Calculated properties

| compound | space group | system | method | remark | result |
|---|---|---|---|---|---|
| gas-phase reaction between HfF₄ and GeH₂ yielding the insertion product Hf(GeH₂F)F₃ | - | - | ωB97X-D3(BJ) | - | Hf-F distance (reacting bond in the first reactant) 1.90 Å; Hf-F Mayer bond order (reacting bond in the first reactant) 0.98; Hirshfeld charge on the Hf in the first reactant 1.07 e |
| cluster of 2 Nb atoms on a MoTe₂ monolayer | - | lowest-energy geometry found, no chemical reaction with the support | rev-vdW-DF2 | the same calculation in r2SCAN+rVV10 missed its lab check; rests on an intact structure that is metastable against reacting with the surface; the program warned about an electronic state; the flat form isn't level | binding energy per atom against free atoms (positive if bound) 3.56 eV |
| tantalum(IV) carbide | Fm3̄m | dissolved Pd, element-rich limits at μi = μi(pure element) or where a vacancy formation energy reaches zero, other compounds neglected | PBEsol on r2SCAN geometries | the same calculation in r2SCAN missed its lab check | equilibrium activation energy of diffusion by C vacancies, from its most stable site (Ta-rich) 3.08 eV; equilibrium activation energy of diffusion by C vacancies, from its most stable site (C-rich) 3.99 eV |
| amorphous In-Zn-O with In:Zn = 1:5 | - | O atom (bonded to 1 In and 3 Zn; 2.87 Å from the defect) at an O vacancy with one H 2.6 Å away (charge +1; as H on metal; the missing O was bonded to 1 In and 3 Zn; the metals nearest to the vacant site are Zn at 2.4 Å, Zn at 2.6 Å, Zn at 2.7 Å, In at 2.9 Å and Zn at 3.1 Å) | r2SCAN | such values missed their lab check; a learned potential made the glass; includes a lasting rearrangement of the glass; the sign means little, as η is near 1 | quadrupole coupling C_Q of ¹⁷O -2.00 MHz; field-gradient asymmetry η 0.97 |
| Sb_5/H:Si(100)-(2×1), each dimer atom singly H-capped | - | lowest-energy geometry found, no chemical reaction with the support | r2SCAN+rVV10 | this method missed its lab check; rests on an intact structure that is metastable against reacting with the surface | binding energy per atom against isolated adatoms (positive if bound) 2.01 eV; energy to detach one atom as an isolated adatom 1.50 eV; energy to split into adsorbed clusters of 3 and 2 atoms 2.47 eV |
| RuCl₂(CO)₃ + Al → RuCl(CO)₃ + AlCl (all species adsorbed on Al/Ru-terminated RuAl(110)) | - | - | RPBE//rev-vdW-DF2 | this method puts whole depositions too far uphill | reaction energy (each species adsorbed separately) -1.23 eV |
| amorphous In-Zn oxide (In:Zn = 1:2) | - | Zn atom (bonded to 4 O; 2.37 Å from the defect) at interstitial H (charge +1; as a hydroxyl; nearest metals Zn at 2.4 Å, Zn at 2.4 Å, Zn at 2.5 Å, Zn at 2.6 Å and In at 2.6 Å) | r2SCAN | not checked against measurements; a learned potential made the glass; without the cell's charged background, about 0.2 eV higher per unit of positive charge; with the core hole its sign may differ | initial-state Zn 1s binding-energy shift (relative to its element's mean in the defect-free film) 0.08 eV; initial-state Zn 1s binding-energy shift (relative to the same atom without the defect) 0.13 eV |
| 4H-carborundum | - | fluorine–magnesium complex (Fᵢ–Mg_Si), 4H polytype, charge -1, on the Si site with 4 C at 1.88 to 1.89 Å, atom: C with 1 F at 1.44 Å and 3 Si at 1.87 to 1.88 Å, 1.4 Å from the defect | PBEsol ΔSCF on r2SCAN geometries | such values missed their lab check | core-level C 1s binding-energy shift (relative to the same site in the perfect crystal) 1.57 eV; core-level C 1s binding-energy shift (relative to the mean over C's sites in the perfect crystal) 1.60 eV |
| amorphous Ga-Zn oxide (Ga:Zn = 1:1) | - | O atom (neighbours Ga at 1.82 Å (which has 4 O), Ga at 1.93 Å (5 O), Zn at 2.01 Å (4 O); 1.91 Å from the defect) at an O vacancy (charge +2; the missing O was bonded to 2 Ga and 1 Zn; nearest metals Zn at 2.1 Å, Ga at 2.1 Å, Ga at 2.5 Å, Ga at 3.1 Å and Ga at 3.7 Å) | r2SCAN | not checked against measurements; a learned potential made the glass; includes a lasting rearrangement of the glass; without the cell's charged background, about 0.2 eV higher per unit of positive charge; with the core hole its sign may differ | initial-state O 1s binding-energy shift (relative to its element's mean in the defect-free film) 0.27 eV; initial-state O 1s binding-energy shift (relative to the same atom without the defect) 0.74 eV |
| m-zirconium(IV) oxide | - | calcium–carbon complex (Ca_Zr–C_O), O site (3 × Zr, 2.05–2.16 Å), q = -2 | r2SCAN | - | Bader charge of O (one atom 2.9 Å from the defect's centre, the lower in value of 2 sorts there) -1.29 e; Bader charge of O (one atom 2.9 Å from the defect's centre, the higher in value of 2 sorts there) -1.19 e; Bader charge of O (mean over 2 atoms 3.3 Å from the defect's centre) -1.34 e; Bader charge of O (one atom 3.5 Å from the defect's centre) -1.35 e; Bader charge of Zr (one atom 3.7 Å from the defect's centre) 2.55 e; Bader charge of O (mean over 2 atoms 3.9 Å from the defect's centre) -1.35 e |
| rutile tin(IV) oxide | - | substitutional carbon on the oxygen site, total magnetization (μB): 0 for q = +4, 1 for q = +3, metastable minimum for q = +3 | r2SCAN | it has rearranged away from the named sites; one charge is never the lowest (negative U); the same atoms are lower as another defect; such barriers missed their lab check, and real ones can be far lower | classical capture barrier from the configuration-coordinate curves (hole capture at charge +3) 0.10 eV |
| bare Co(0001) slab | - | surface Co atom (bonded to 9 Co, and to O of the adsorbate; 0.1 Å below the adsorbate-free surface's top heavy atom; one of 2 alike) beside intact adsorbed MoOCl4, at a coverage of 1.19/nm² | PBEsol ΔSCF on r2SCAN+rVV10 geometries | its lab check passed, but had no case like this; at best metastable, as a reacted form is lower; about the mean of a spin-split line | core-level Co 2p3/2 binding-energy shift (relative to the substrate's own line) -0.08 eV |
| CH₃F(ads) on HfN(100) with Hf/N termination | - | - | detailed balance with unit sticking on optB88-vdW//rev-vdW-DF2 | the same calculation in rev-vdW-DF2 missed its lab check on binding energies | log10 of the desorption rate constant in s⁻¹ (200 °C) 9.8; log10 of the desorption rate constant in s⁻¹ (300 °C) 10.6; log10 of the desorption rate constant in s⁻¹ (400 °C) 11.2 |
| IrAl | Pm3̄m | I trapped at a vacancy of Ir, I coordinated by 8 Al and 6 Ir, vacancy formation energy included, I referenced to I2 gas and removed Ir to elemental Ir | PBEsol on rescaled r2SCAN geometries | not checked against measurements; the real crystal is probably full of vacancies, unlike this ideal one | solution energy (without zero-point energy) 7.31 eV; solution energy (with zero-point energy from r2SCAN) 7.33 eV |
| the reactant complex of the gas-phase abstraction Rh(EtCp)(CO)2 + Cl → Rh(cyclo[C(CHCH3)CHCHCHCH])(CO)2 + HCl | - | doublet | ωB97X-D3(BJ) | - | entropy at 298 K and 1 bar relative to the separated reactants -121.1 J/(mol K); Rh-Cl distance (additional bond between the two reactants) 2.60 Å; Rh-Cl Mayer bond order (additional bond between the two reactants) 0.70; total Hirshfeld charge on the first reactant's atoms 0.43 e; net spin population on the first reactant's atoms 0.76 |
| amorphous In-Ga-O with In:Ga = 2:1 | - | O atom (bonded to 1 In and 2 Ga; to 2 In and 2 Ga without the defect; 2.61 Å from the defect) at interstitial H (charge -1; as a hydroxyl; nearest metals In at 2.6 Å, In at 2.6 Å, In at 2.6 Å, Ga at 2.8 Å and In at 2.9 Å) | r2SCAN | not checked against measurements; a learned potential made the glass; it may ionize in a larger cell; metals trap two of the electrons, and in HSE06 such forms are almost never as stable as charge +1; without the cell's charged background, about 0.2 eV higher per unit of positive charge; with the core hole its sign may differ | initial-state O 1s binding-energy shift (relative to its element's mean in the defect-free film) -0.81 eV; initial-state O 1s binding-energy shift (relative to the same atom without the defect) -1.08 eV |
| bare GaAs(110) surface | - | surface As atom (bonded to 3 Ga, and to Al of the adsorbate; 0.2 Å below the adsorbate-free surface's top heavy atom) beside intact adsorbed AlEt3, at a coverage of 0.74/nm² | HSE06 ΔSCF on r2SCAN+rVV10 geometries | its lab check passed, but had no case like this; partly dissociated, with a bond stretched by over 18% | core-level As 3d5/2 binding-energy shift (relative to the substrate's own line) 0.24 eV |
| Mo(PF₃)₆-then-SiH₃CH₃ thermal ALD of MoSi₂ on Mo/Si-terminated tetragonal MoSi₂ (110) | - | doses: 10 Pa for 2 s then 100 Pa for 10 s, with 5 s purges | a mean-field microkinetic model on r2SCAN+rVV10//rev-vdW-DF2 (worse than guessing on published processes) | this model missed its lab check; saturation is unsure, as dense layers rebuild the surface; no growth of MoSi2, with solid C favoured; that may be false, as this functional puts deposition too far uphill | net Mo growth per cycle (100 °C) 0.00 atoms/nm²; net Si growth per cycle (100 °C) 0.00 atoms/nm²; net Mo growth per cycle (200 °C) 0.00 atoms/nm²; net Si growth per cycle (200 °C) 0.00 atoms/nm²; net Mo growth per cycle (300 °C) 0.00 atoms/nm²; net Si growth per cycle (300 °C) 0.00 atoms/nm² |
| bond scission in Co(CO)₃(NO)* to give Co(CO)₃* and NO* on Si-terminated CoSi₂(111) with a pre-existing Cl adlayer of 8.1 atoms per nm² | - | slab area 1.12 × 10⁻¹⁴ cm² per cell | RPBE//rev-vdW-DF2 | the surface itself rearranges; only an estimate, as no saddle converged | energy of the transition state relative to the gas-phase reactant 2.98 eV |
| monoclinic gallium sesquioxide | - | substitutional iron on the gallium site, charge -1, spin 2, on the Ga site with 6 O at a mean 2.00 Å, about Cs symmetry, nucleus: O with 2 Ga at 1.80 to 1.89 Å and 1 Fe at 2.08 Å, 2.08 Å from the atom with the most spin, mean of 2 alike | r2SCAN on HSE06 geometries | in a test radical the isotropic part was over 25% off the all-electron value | isotropic ¹⁷O hyperfine coupling a -12.8 MHz; axial ¹⁷O hyperfine coupling b (A∥ = a + 2b) -1.91 MHz |
| CH₃NC/Si-covered δ-Ni₂Si(100) (b < a < c, Ni-terminated, 15.3 Si/nm²) | - | slab area 1.05 × 10⁻¹⁴ cm² per cell | optB88-vdW//rev-vdW-DF2 | the same calculation in rev-vdW-DF2 missed its lab check on clean surfaces | formation energy (against CH4(g), NH3(g) and H2(g)) 2.64 eV; change in adsorption energy from the clean surface (positive if weaker) 0.24 eV |
| Pt(OH)Cl(CO)₂ + H₂O → Pt(OH)₂(CO)₂ + HCl (gas-phase protonolysis) | - | - | CCSD(T)//ωB97X-D3(BJ) | the same calculation in ωB97M-V missed its lab check on transition metals' reaction enthalpies | reaction enthalpy at 298 K 85.7 kJ/mol |
| Pd substituting for one Mo atom at a depth of 4.6 Å in Mo(100) | - | - | rev-vdW-DF2 | - | height of Pd above the clean surface's top atoms -4.62 Å; displacement of Pd from the lattice site 0.02 Å; distance from Pd to the nearest Mo 2.77 Å; Bader charge of Pd -0.82 e; largest displacement of a host atom 0.08 Å |
| InAl₃P₄ | P4̄3m | carbon in an interstitial position, ordered phase of the alloy | HSE06 | a lower state may be missing; a charge may not be stable; the host's gap may be too narrow; this method missed its lab check | transition level above valence band (+2/+1) 0.16 eV; transition level below conduction band (+2/+1) 2.24 eV; transition level above valence band (-1/-2) 2.39 eV; transition level below conduction band (-1/-2) 0.01 eV |